## Se-substituted N dangling bond with two Si back-bonds near the Si3N4/polar Al0.25Ga0.75N interfaces, 3.3 Å into the amorphous Si3N4 from interface 1, the metal face, (0001), of Al0.25Ga0.75N against Si3N4
HISS results
remark: one site in one model; a metastable level in HSE06; includes a wider rearrangement of the stack; the same calculation in HSE06 missed its lab check
Fermi level position above the Al0.25Ga0.75N VBM where the stable charge state changes between 0 and -1: 4.45 eV
Fermi level position above the Al0.25Ga0.75N VBM where the stable charge state changes between -1 and -2: 4.23 eV

## N on O's site near the interface of SiO2 on the polar faces of Al0.25Ga0.75N, 5.5 Å into the amorphous SiO2 from interface 2, the N face, (000-1), of Al0.25Ga0.75N against SiO2, at a site bonded to 2 Si
DFT-HSE06 results
remark: one site in one model; this method missed its lab check
Fermi level position above the Al0.25Ga0.75N VBM where the stable charge state changes between +1 and 0: 2.49 eV
conduction band minimum of Al0.25Ga0.75N minus the (+1/0) charge transition level: 1.23 eV
defect level (+1/0) above EV of a-SiO2: 3.32 eV
energy from the +1/0 transition level up to the amorphous SiO2 CBM: 4.15 eV